DFT results

La2O3(0001) (hexagonal, hydroxylated, 10.0 OH/nm²), surface O atom (bonded to 2 La, and to Si of the adsorbate; accepting an H bond from O; level with the adsorbate-free surface's top heavy atom) beside the adsorbed product of the step O-H* + SiH3(NiPr2) → O-SiH3* + HNiPr2, coverage = 0.83/nm2 / r2SCAN ΔSCF on r2SCAN+rVV10 geometries (remark: its lab check passed, but had no case like this; one of several forms of this termination; the surface is metastable, as it has a lower form; the substrate's O line converged slowly; the product may have lower forms) / initial-state component of the O 1s binding energy shift with respect to the substrate line 1.01 eV